Computed values

Task: estimate the HSE06 result for Na15Zr8O24F (space group Cm).
Answer: ΔHf -2.6 eV per atom

Q: What does r²SCAN+rVV10 give for As₃Au₃CuNb (space group No. 143)?
A: The crystal density is 10.99 g/cm3, the E_hull (compound itself excluded from the hull) is 261 meV/atom, the cohesive energy (E_coh) is 3.94 eV per atom and the density of states at the Fermi energy is 0.35 per eV per atom.

Q: What does r²SCAN+rVV10 give for ordered K₀.₅Na₀.₅Se (space group No. 113)?
A: The total magnetic moment per atom is 0.0 μB/atom.

Task: estimate the PBEsol result for Sn₂Sr (space group No. 166).
Answer: cell volume per atom 33 A^3/atom